Within r²SCAN, MgCd4Zn3S8 (space group P3m1, #156) (-1.6% uniaxial strain parallel to [0001]) is found to have an a-axis length of 4.017 Å, a unit-cell edge length c of 25.97 Å, a calculated density of 4.239 g/cc, a mean distance to the closest neighbouring atom of 2.411 Å, a minimum first-shell distance around Mg of 2.430 Å and a maximum first-shell bond length around magnesium of 2.434 Å.